When Zr at the Ti position (Zr_Ti) in Ti2Si3 in P63/mmc, hexagonal (substitution level 1/16) is calculated with mBEEF, the average DOS within approximately ±0.4 eV of the Fermi level is 0.479 states/eV per atom.